{"formula": "RuRhPt2", "sg": "No. 123", "xc": "BEEF-vdW", "Debye temperature from elastic constants [K]": 359.7}
{"formula": "Sr2CaAl", "sg": "No. 99", "xc": "PBEsol", "Debye temperature from elastic constants [K]": 211.7}
{"formula": "NbRu2Cu", "sg": "P4/mmm", "xc": "HISS", "Debye temperature from elastic constants [K]": 446.9}
{"formula": "Ni2AuGa", "sg": "No. 123", "xc": "HSE06", "Debye temperature from elastic constants [K]": 351.1}
{"formula": "Ta2VCo3", "sg": "No. 166", "xc": "HSE06", "Debye temperature from elastic constants [K]": 449.7}
{"formula": "HfSiS4", "sg": "No. 141", "xc": "BEEF-vdW", "Debye temperature from elastic constants [K]": 378.1}
{"formula": "Ru2CuAl3", "sg": "No. 65", "xc": "HSE06", "Debye temperature from elastic constants [K]": 559.4}
{"formula": "BaCaAg2Sn2", "sg": "No. 44", "xc": "PBEsol", "Debye temperature from elastic constants [K]": 216.4}